{"formula": "rhombohedral ordered ZnSi₀.₅Ge₀.₅Se₃", "sg": "R3", "case": "+1.5% uniaxial strain along [0001]", "xc": "LDA", "calculated energy gap [eV]": 0.21}